{"formula": "silanol-terminated SiO₂ (α-cristobalite, (101) face) with 4.9 single ≡Si–OH sites per nm²", "case": "C atom (in a molecule with no bond to the surface; bonded to N and 2 C; C-N 1.37 Å, C-C 1.40 to 1.41 Å) of intact adsorbed benzotriazole, coverage 0.61 per nm²", "xc": "HSE06 ΔSCF on r2SCAN+rVV10 geometries", "remark": "its lab check passed, but had no case like this", "core-level C 1s binding energy (from the vacuum level of the adsorbate-free surface, calibrated to one measured line) [eV]": 291.42}
{"formula": "pristine W(110) slab", "case": "band of the in-plane vibration of H bonded to three W (mixed with the up-and-down vibration of H bonded to three W; the higher in wavenumber of 2 such; 2 modes per cell) at the reacting site after the step H2 → H* + H* (H2 dissociates at a bond to H), 1.1 nm² cell", "xc": "r2SCAN+rVV10", "remark": "not checked against measurements; the product may have lower forms", "infrared intensity (per cell, field normal to the surface) [km/mol]": 0.0}
{"formula": "solid Ni(C12H28NP2Se)2 (C12H28NP2Se has SMILES CC(C)P(N=P([Se-])(C(C)C)C(C)C)C(C)C)", "case": "molecular crystal, space group P21/c, 2 formula units per primitive cell", "xc": "rev-vdW-DF2", "remark": "this method missed its lab check on differences between like compounds; melting and decomposition are ignored; this method overstates metal-organics' vapor pressures, on average over tenfold; this functional's sublimation energies depend on the pseudopotentials", "log10 of the vapor pressure in Pa (25 °C)": -15.0, "log10 of the vapor pressure in Pa (275 °C)": 0.8, "log10 of the vapor pressure in Pa (325 °C)": 2.3, "log10 of the vapor pressure in Pa (375 °C)": 3.6, "sublimation temperature at a vapor pressure of 1 Torr [K]": 592}
{"formula": "amorphous multicomponent oxide with In, Ga and Zn cations in a mole ratio of 3:1:2", "case": "Zn atom (bonded to 4 O; 3.20 Å from the defect) at an O vacancy holding one H (charge +1; as H on metal; the missing O was bonded to 2 In, 1 Ga and 1 Zn; nearest metals Zn at 2.0 Å, In at 2.1 Å, Ga at 2.3 Å, In at 2.5 Å and Zn at 3.2 Å)", "xc": "DFT-r2SCAN", "remark": "such values missed their lab check; a learned potential made the glass", "quadrupole coupling C_Q of ⁶⁷Zn [MHz]": -20.2, "field-gradient asymmetry η": 0.77}
{"formula": "the product complex of the gas-phase reaction Hf(MeCp)2(CH3)2 + Si(OH)2(OSiH3)2 → Hf(OSi(OH)(OSiH3)2)(MeCp)(CH3)2 + MeCpH", "case": "singlet; second reactant: a molecular model of a geminal silanol; surface modeled: silica; MeCpH: 1-methylcyclopentadiene", "xc": "ωB97X-D3(BJ)", "entropy at 298 K and 1 bar relative to the separated reactants [J/(mol K)]": -162.5, "total Hirshfeld charge on the first reactant's atoms [e]": 0.30}
{"formula": "amorphous InGaZnO₄ with 6.9 OH groups/nm²", "case": "Br atom (bonded to Ga of the surface; accepting an H bond from O) of reacted HBr (split into Br (on Ga) and H (on O)), coverage 0.86 per nm²", "xc": "r2SCAN on r2SCAN+rVV10 geometries", "remark": "one small patch, and a learned potential made the glass; the surface is metastable, as it has a lower form; other products may be lower", "Bader charge of Br (ground state) [e]": -0.59, "Bader charge of Br (with the core hole, counting its charge) [e]": 0.14, "adsorbate's gain of Bader electrons with the core hole (which overstates the charge transfer)": 0.27}
{"formula": "t-ZrO₂:La (P42/nmc) with 6.25% La on the cation sublattice and 1.56% charge-compensating V_O on the O sublattice", "case": "clamped to the polar phase's (001) plane at -1% biaxial strain, in its own lowest orientation, one quasi-random Zr30La2O63 cell", "xc": "r2SCAN+rVV10", "mean Born effective charge of La [e]": 4.29, "mean Born effective charge of Zr [e]": 5.42, "mean Born effective charge of O [e]": -2.72}
{"formula": "Mn (single atom) / pristine free-standing graphene", "xc": "rev-vdW-DF2 on r2SCAN+rVV10 geometries", "remark": "the same calculation in r2SCAN+rVV10 missed its lab check; may not be converged", "binding energy (at its deepest site, against the free atom, positive if bound) [eV]": 0.20, "energy relative to the free atom (at the transition state for passing through) [eV]": 6.88}